Calculated properties

| Formula | System | Theory | Remark | Result |
|---|---|---|---|---|
| bare Cu(111) | bis(ethylcyclopentadienyl)ruthenium adsorbed on a full inhibitor layer of isopropanol (bound by iPrOH → C3H7O* + ½ H2; 3.4 per nm²), 1.48 nm² cell, gas at 10 Pa | transition-state theory on rev-vdW-DF2//r²SCAN+rVV10 | not checked against measurements; with estimated vibrations | log10 of the fractional coverage of physisorbed or chemisorbed intact molecules in equilibrium with the gas at 250 °C, not counting reactions -9.9 |
| clean TiN (100) facet | bis(acetylacetonato)dioxomolybdenum adsorbed on a full inhibitor layer of butanethiol (bound by BuSH → C4H9S* + ½ H2; 5.6 per nm²), less one molecule per cell,, supercell area of 1.78 nm² | transition-state theory on optB88-vdW//r²SCAN+rVV10 | not checked against measurements; its electronic state is in doubt; the reference layer relaxed to a lower form; with estimated vibrations | 150 °C rate constant for desorption as the intact molecule, as log10(k/s⁻¹) 9.7; 250 °C rate constant for desorption as the intact molecule, as log10(k/s⁻¹) 11.4; 350 °C rate constant for desorption as the intact molecule, as log10(k/s⁻¹) 12.5 |